Calculated properties

When the reaction Hf(NEtMe)4 → C12H31HfN4* + H* (by C-H scission; Hf(NEtMe)4 = tetrakis(ethylmethylamido)hafnium) at a full inhibitor layer of ethanol (bound by EtOH → C2H5O* + ½ H2; 4.7 per nm²) on clean Cu(111) (slab cell with a surface area of 1.48 nm²) is calculated with r2SCAN+rVV10 (remark: an unconfirmed saddle; the inhibitors move aside, over an unknown barrier), the net Bader charge of the reacting Cu atom at the TS is 0.18 e, the net Bader charge of the reacting C atom at the TS is -0.19 e and the net Bader charge of the reacting H atom at the TS is -0.11 e.